Calculated properties

adsorbed NH3 → adsorbed NH2 + adsorbed H on Ru(10-15) bearing 2.4 Me-amd ligands per nm², 1.69 nm² cell, Me-amd: N,N'-dimethylacetamidinate by optB88-vdW//rev-vdW-DF2 (remark: the same calculation in rev-vdW-DF2 missed its lab check on clean surfaces' barriers) → activation barrier from the adsorbed reactant 1.19 eV, reverse activation barrier from the separately adsorbed products 1.56 eV
β-gallium(III) oxide, substitutional W impurity at the Ga site (W_Ga), charge +1, spin 1, on the Ga site with 6 O at a mean 2.00 Å, about C1 symmetry, nucleus: Ga with 6 O at 1.91 to 2.13 Å, 3.13 Å from the atom with the most spin by DD-PBE0 on HSE06 geometries → quadrupole coupling eQVzz/h of ⁶⁹Ga 9.61 MHz, net spin on the atom (in its Voronoi cell) 0.012 electrons
amorphous mixed oxide of indium, gallium and zinc in the atomic proportions 1:1:2, O atom (bonded to 1 Ga and 3 Zn at 1.87 to 2.14 Å), pristine, quenched model 7 by r²SCAN with semicore states (remark: such values missed their lab check; a learned potential made the glass) → quadrupole coupling C_Q of ¹⁷O -2.24 MHz
monoclinic zirconium dioxide, substitutional Cl impurity at the O site neighboring a substitutional Ge impurity at the Zr site (Cl_O–Ge_Zr), charge 0, spin 1/2, on the O site with 3 Zr at a mean 2.09 Å, about C1 symmetry, nucleus: Ge with 4 O at 1.82 to 2.16 Å and 1 Cl at 2.43 Å, part of the defect and with the most spin by DD-PBE0 on HSE06 geometries (remark: this charge is never the stable one; the isotropic part lacks core polarization) → isotropic ⁷³Ge hyperfine coupling a -1115 MHz, axial ⁷³Ge hyperfine coupling b (A∥ = a + 2b) -11.3 MHz
gaseous AlH3(NMe3), name: trihydrido(trimethylamine)aluminium by binary-encounter-Bethe (BEB) theory on Hartree-Fock orbitals with an ωB97M-V threshold (remark: this method missed its lab check) → peak total electron-impact ionization cross section 14.5 Å²
gas-phase dissociative ionization e⁻ + Co(iPr-amd)2 → Co(iPr-amd)⁺ + iPr-amd + 2 e⁻, iPr-amd: N,N'-diisopropylacetamidinato by r²SCAN-D4//ωB97X-D3(BJ) (remark: not checked against measurements) → thermochemical threshold energy at 0 K 9.84 eV
bilayer of ZrSSe (S-Zr-Se from the bottom) on GaSe sliding from AbbA BcA to AbbA CaB stacking, atomic planes listed from the bottom, A/B/C for anions, layers strained to share one in-plane unit cell by r²SCAN+rVV10 (remark: not checked against measurements; the shear stress is rough) → peak interlayer shear stress (out of AbbA BcA stacking) 338 MPa
ZrN(100)-supported Fe_6 cluster (bare support), adsorption only, no surface reaction by r²SCAN+rVV10 (remark: this method missed its lab check; its magnetic state differs between methods; the flat form isn't level) → energy of the heaped or upright form less the flat-lying form -0.60 eV
Rh(111) (clean), band of the antisymmetric Mo-F stretch of F bonded to Mo and Rh (the higher in wavenumber of 2 such; one mode per cell) at the reacting site after the step MoF6 → MoF5* + F*, slab model with a cell area of 1.0 nm² by r²SCAN+rVV10 (remark: such values missed their lab check in r2SCAN+rVV10; the product may have lower forms) → harmonic wavenumber 495 cm-1
cubic yttria, substitutional F impurity at the O site neighboring a substitutional F impurity at the O site (F_O–F_O), charge -1, spin 1/2, about C1 symmetry, nucleus: F with 4 Y at 2.33 to 2.42 Å, 1 F at 2.49 Å and 4 O at 2.58 to 2.65 Å, part of the defect, 4.5 Å from the atom with the most spin by HSE → net spin on the atom (in its Voronoi cell) 0.000 electrons
InGaZnO4 (space group P2/m), Li on Zn's site next to interstitial F, with its cations ordered, net spin 1 μB at charge -1 and 0 μB at charge -2 by r²SCAN (remark: the pair isn't bound at some charges; this method missed its lab check) → transition level above valence band (-1/-2) 0.75 eV, transition level below conduction band (-1/-2) 1.04 eV
reaction MoH2(EtCp)2* → MoH2(EtCp)* + (EtCp)* on Mo(110) precovered with 9.1 H per nm², periodic surface cell of 1.75 square nanometres by optB88-vdW//rev-vdW-DF2 (remark: the same calculation in rev-vdW-DF2 missed its lab check on clean surfaces' barriers; an adsorbate's ring lies on the surface, and has nearly left its metal; only an estimate, as no saddle converged) → activation barrier from the adsorbed reactant 0.44 eV
O vacancy with added 2 H near the interface of amorphous Al2O3 on ZnO(11-20), at a depth of 0.5 Å in the ZnO from interface 1 by HISS (remark: one site in one model; the passivant doesn't stay bonded at the defect; a nearby site is lower; a lower state of another sort isn't counted; not checked against measurements) → passivation reaction energy (negative if exothermic) exchanging atoms with H2 molecules (Fermi level at mid-gap of ZnO) -2.28 eV
α-calcium fluoride, substitutional O impurity at the F site (O_F), net magnetization 1 μB (q = 0), 0 μB (q = -1) by HSE → transition level above valence band (0/-1) 4.20 eV, transition level below conduction band (0/-1) 5.24 eV
initially bare GaN(10-10), after replacing 2 N by 3 O at 2.0 places per nm², reaction 2 N(surface) + 3/2 O2(g) → 3 O(surface) + N2(g), 0.99 nm² cell by r²SCAN+rVV10 (remark: not checked against measurements) → mean reaction energy (from zero up to this coverage) -8.73 eV
bare (10-10)-oriented wurtzite ZnO surface, etch step *ZnF + HF(g) → *ZnF-F + H (on 1 O), where F is shared with Zn (HF splitting its H-F bond; once the site has reacted with 1 HF), lateral cell size: 1.34 nm² by rev-vdW-DF2//r²SCAN+rVV10 (remark: not checked against measurements) → adsorption energy before reaction (negative if bound) -1.00 eV, reaction energy (from the separated reactants to the product) -0.93 eV, energy of the same dissociation (from the separated reactants to its lowest product found, which may be bonded otherwise than in the equation) -1.05 eV
SiO2/Al0.25Ga0.75N (polar faces), N atom (bonded to 1 Si at 1.78 Å, 1 Al at 1.99 Å and 2 Ga at 2.01 to 2.02 Å; bonded to the added Si; 1.3 Å into the Al0.25Ga0.75N from the interface at the metal face (0001) of Al0.25Ga0.75N) at a Ga dangling bond (backed by three N) with Si in place of the Ga (charge +1; spin moment 1 μB; 0.8 Å into the Al0.25Ga0.75N from the interface at the metal face (0001) of Al0.25Ga0.75N) in a stack by HSE06 ΔSCF (remark: atoms' shifts narrowly missed their lab check; one small model of the interface; the mean of any spin-split line) → core-level N 1s binding-energy shift (relative to the mean line inside the Al0.25Ga0.75N without the defect) 0.98 eV
H_i near the SiO2/Si(001) interface in model 2, 1.1 Å into the Si from interface 1, bonded to 2 Si at charge +1, bonded to 1 Si at charge -1 by TASK (remark: one site in one model; a metastable level in HSE06; includes a wider rearrangement of the stack; the same calculation in HSE06 missed its lab check) → transition level above valence band of Si (+1/0) 0.62 eV
4H-SiC (space group P63mc), S on C's site next to a vacancy of C, on the hexagonal site of C and the hexagonal site of C, net spin 1 μB at charge +1 and 0 μB at charge 0 by DD-r²SCAN (remark: such values missed their lab check) → emission width at 0 K (electron capture at charge +1) 0.39 eV, emission width at 0 K (hole capture at charge 0) 0.37 eV
anatase (titanium dioxide), substitutional Er impurity at the Ti site (Er_Ti), using elemental reference phases for the atomic chemical potentials by HSE (remark: a hybrid suits this metal reservoir poorly; the guest's 4f shell is frozen; not checked against measurements) → formation energy with Fermi level in mid gap 1.61 eV, most stable charge with Fermi level in mid gap -1 e, formation energy with Fermi level at valence band top (charge +3) 0.17 eV, formation energy with Fermi level at valence band top (charge +1) 1.46 eV, formation energy with Fermi level at valence band top (charge -1) 3.45 eV
Ir growth on Ir(100) by thermal ALD, half-cycle A: Ir(CH2CHCH2)3, half-cycle B: H2, doses: 10 Pa for 2 s then 100 Pa for 10 s, with 5 s purges by a mean-field microkinetic model on optB88-vdW//rev-vdW-DF2 (worse than guessing on published processes) (remark: this model missed its lab check; the model has no sink for the precursor's carbon, so any that stays limits growth; no growth of Ir, with solid C favoured; that may be false, as this functional puts deposition too far uphill) → net Ir growth per cycle (100 °C) 0.024 atoms/nm²
hydroxylated monoclinic HfO2(-111) with terminal and bridging OH densities of 2.3 and 2.3 nm⁻² respectively, band of the bend of OH bonded to Hf and Mo (the higher in wavenumber of 2 such; one mode per cell) at the reacting site after the step O-MoF5* + H2O → O-MoF4(OH)* + HF (earlier: MoF6 binds at O-H and loses F as HF), slab model with a cell area of 1.3 nm² by r²SCAN+rVV10 (remark: not checked against measurements; other bonds also changed, which the equation doesn't show; the product may have lower forms) → infrared intensity (per cell, field normal to the surface) 29 km/mol
reaction Co(CH2CHCH2)(CO)3(g) + 1/4 chd(g) → Co(s) + 3/4 C6H6(g) + 3 CO(g) + 5/4 H2(g), chd: 1,3-cyclohexadiene by rev-vdW-DF2 (remark: this method missed its lab check, putting depositions too far uphill) → electronic reaction energy 2.34 eV, reaction free energy with each gas at 1 bar (200 °C) -0.38 eV, reaction free energy with each gas at 1 bar (300 °C) -0.87 eV, reaction free energy with each gas at 1 bar (400 °C) -1.35 eV
Si dangling bond (backed by three C) with N in place of the Si near the interface of SiO2 on the polar faces of 4H-SiC (model 3), distance from interface 1 0.7 Å, within 4H-SiC, (0001) Si-face in contact with SiO2 by HSE (remark: one site in one model; one charge is only metastable; the defect moves or rebonds away from this site; this method missed its lab check) → transition level above valence band of 4H-SiC (+2/+1) -0.24 eV
wurtzite-type ZnO with sodium substituted on 16.7% and boron on 16.7% of the cation sites, zero stress, one Zn32Na8B8O48 special quasirandom structure (SQS) by GGA-PBEsol (remark: not checked against measurements) → lattice constant a 3.205 Å, lattice constant c 5.150 Å
reaction Hf(CH3NCH2)(N(CH3)2)3* → Hf(N(CH3)2)3* + CH3NCH2* on Si-terminated HfSi(210) (axes b < c < a) by harmonic transition-state theory on r²SCAN+rVV10//rev-vdW-DF2 (remark: the same calculation in rev-vdW-DF2 missed its lab check on barriers) → log10 of the forward rate constant in s⁻¹ (200 °C) 4.7, log10 of the forward rate constant in s⁻¹ (300 °C) 6.3, log10 of the forward rate constant in s⁻¹ (400 °C) 7.4, log10 of the backward rate constant in s⁻¹ (300 °C, per site at unit coverages) 4.5
molybdenite (molybdenum disulphide) (space group P63/mmc), substitutional Cl impurity at the S site neighboring a Mo vacancy (Cl_S–V_Mo), 2H polytype, experimental lattice constants, charge state -3 by r²SCAN → Bader charge of S (mean over 2 atoms 3.5 Å from the defect's centre) -0.60 e, Bader charge of S (mean over 2 atoms 4.0 Å from the defect's centre) -0.65 e, Bader charge of Mo (mean over 2 atoms 4.1 Å from the defect's centre) 1.31 e
half-reaction [WOF4(H2O)](aq) + H⁺(aq) + e⁻ ⇌ [WF4(OH)(H2O)](aq) by ωB97M-V/C-PCM//B3LYP-D4 with no outer waters (remark: the same calculation in ωB97M-V/SMD missed its lab check) → standard reduction potential vs SHE -0.53 V
borophosphosilicate glass with three B and two P to 14 Si (modelled as Si28B6P4O75), reaction Si-O + H2S → Si-SH + H-O of one molecule with one Si-O bond, at one 1.66 Å bond picked for a low transition state, with the attacked Si bonded to 4 O, and the leaving O to 1 P and 1 Si at an angle of 123° to the bond by r²SCAN on r²SCAN+rVV10 geometries (remark: barely checked against measurements; the glass is a bond-switching model; other bonds change too; probably about 0.2 eV too low, to judge by coupled cluster on molecules) → activation barrier (from the molecule's lowest state beside the bond) 1.23 eV
zinc-blende ZnS (space group F-43m), Cl on S's site next to interstitial H, charge 0, atom: Zn with 1 H at 1.70 Å, 3 S at 2.33 to 2.48 Å and 1 Cl at 2.79 Å, 1.7 Å from the defect by r²SCAN → Bader charge of Zn (ground state) 0.95 e, change in the Bader charge of Zn (from the perfect crystal) 0.01 e
(101) surface of α-cristobalite SiO2 with a single-silanol density of 4.9 nm⁻², surface O atom (bonded to Si, and to Si of the adsorbate; 0.3 Å below the adsorbate-free surface's top heavy atom) beside the adsorbed product of the step O-SiHMe2* + O3 → O-SiMe2(OOOH)* (earlier: SiH2Me2 binds at O-H and loses H as H2), 0.61 nm⁻² coverage by r²SCAN+rVV10 (remark: the product may have lower forms) → bond length O-Si 1.61 Å, bond length O-Si (to the adsorbate) 1.65 Å
reaction Sc(N(CH3)2)3* → Sc(CH3NCH2)(N(CH3)2)2* + H* on Al/Sc-terminated Al3Sc(111) precovered with 6.9 CH3 per nm², periodic surface cell of 2.03 square nanometres by RPBE//rev-vdW-DF2 (remark: the reactant is unbound in this method, so this means little) → activation barrier from the adsorbed reactant 1.56 eV